| Formula | Symmetry | System | Functional | Remark | Surface energy σ [J/m^2] |
|---|---|---|---|---|---|
| Ta5Mn4Fe(110) slab | P4/mmm, tetragonal | 6.4-Å-thick slab | DFT-PBEsol | - | 3.10 |
| AuIn | P63/mmc | (10-10) surface, 3.7 Å film | DFT (LDA) | doubtful: it includes the strain energy of another functional's geometry | 0.92 |
| Ti2GeN(11-20) slab | R-3m, rhombohedral | 7.5-Å-thick slab | PET-OMat-S (machine-learned potential) | - | 1.76 |
| ordered In0.5Al0.5P0.5Sb0.5(001) slab | P2_1/m, monoclinic | 9.7-Å-thick slab | r2SCAN+SOC | - | 0.30 |
| FePd8 | I4/mmm | (110) surface, 11.6 Å film | SevenNet-l3i5 (machine-learned potential) | - | 1.29 |
| YbPd2Si | Pnma | (010) surface, 3.4 Å film | hybrid DFT (HSE06) | doubtful: it includes the strain energy of another functional's geometry | 1.34 |
| Y2ZnAl(110) slab | P4/mmm, tetragonal | 7.5-Å-thick slab | DFT-PBEsol | - | 1.23 |
| Li2TlCl3(010) slab | Immm, orthorhombic | 12.8-Å-thick slab | DFT-PBEsol | - | 0.15 |
| ordered In0.25Ga0.75As0.25Sb0.75(010) slab | Cm, monoclinic | 13.8-Å-thick slab | PET-MAD-S 1.6 (machine-learned potential) | - | 0.34 |
| CrIr5(110) slab | Amm2, orthorhombic | 6.9-Å-thick slab | DFT-PBEsol | - | 3.30 |
| Ti2ZnAl3(100) slab | Cmmm, orthorhombic | 3.8-Å-thick slab | HSE12s | doubtful: it includes the strain energy of another functional's geometry | 1.99 |
| KZnP(11-20) slab | P6_3/mmc, hexagonal | 8.1-Å-thick slab | rVV10 | - | 0.63 |